Simulation summary

compound, symmetry, case, lab value, method, remark, ionization potential (IP) [eV]
4H-tin disulfide, -, "2D sheet, 2-layer stack", SnS2 (P-3m1): ionisation energy = 6.54 eV, optB86b-vdW, -, 6.86
cubic sodium sulfide (111) surface, -, thickness t = 3.8 Å, -, PBE+D3, -, 3.73
palladium disulfide (010) surface, "Pbca, No. 61", thickness t = 5.6 Å, -, DFT-PBEsol, -, 5.55
sodium carbide (110) surface, "I4₁/acd, No. 142", thickness t = 12.0 Å, -, DFT-PBE, -, 4.91
GeSiCSn (112̄0) surface, "R3m, No. 160", thickness t = 3.8 Å, -, DFT-PBEsol, -, 4.92
Cs₂PdI₆ (100) surface, "I4/mmm, No. 139", thickness t = 13.8 Å, -, DFT-PBE, -, 5.89
β-Ga2O3, C2/m, "(100) surface, 6.0 Å film", -, DFT-PBE, -, 7.05
ordered AlP₀.₅As₀.₅ (112̄0) surface, "R3m, No. 160", thickness t = 9.9 Å, -, DFT (LDA), -, 5.67
PtSSe, "P2₁/m, No. 11", "2D sheet, 2-layer stack", -, PBE+D3(BJ), -, 5.13
ordered Sn₀.₅Ge₀.₅Se, "Pmc2₁, No. 26", "2D sheet, 2-layer stack", -, DFT-PBE, doubtful, 4.83
In2O3, C2/m, "(100) surface, 6.4 Å film", In2O3 (Ia-3): ionisation energy = 8.15 eV, DFT (LDA), -, 6.75
3R-MoSSe, "R3m, No. 160", "2D sheet, 2-layer stack", -, HSE06@PBE, doubtful, 4.55
ordered Mg₀.₅Zn₀.₅S₀.₅Se₀.₅ (112̄0) surface, "P3m1, No. 156", thickness t = 4.1 Å, -, PBE+U, -, 6.38
sodium yttrium sulfide (112̄0) surface, "R3̄m, No. 166", thickness t = 8.0 Å, -, revPBE, -, 4.95
HfSSe, "P6₃mc, No. 186", "2D sheet, 3-layer stack", -, vdW-DF-cx, doubtful, 6.08
RbSrCO₃F, -, "slab cut parallel to the (112̄0) plane, with a thickness of about 8 Å", -, HSE06@PBE, -, 6.70
β-Ga2Se3, Cc, "(010) surface, 5.8 Å film", -, DFT-PBEsol, -, 5.53
thallium indium disulfide-II (112̄0) surface, -, thickness t = 7.7 Å, -, DFT-PBE, -, 5.48
BiSbS3, Cm, "sheet, 1 layer", -, DFT (LDA), doubtful, 6.13
tetragonal zirconia (100) surface, -, thickness t = 7.2 Å, -, DFT (LDA), -, 6.34
CsRbH2, R-3m, "(11-20) surface, 4.4 Å film", -, DFT-PBE, -, 3.21
Cd₂P₃I (001) surface, "C2/c, No. 15", thickness t = 7.4 Å, -, DFT-r2SCAN, "doubtful: a missing or small moment may come from starting with too little spin, or none", 4.91
Ta2O5, Pmmn, "(010) surface, 19.5 Å film", -, r2SCAN+rVV10, -, 5.87
alpha-vanadium pentoxide (010) surface, "Pmmn, No. 59", thickness t = 5.8 Å, -, PBE+U, -, 6.34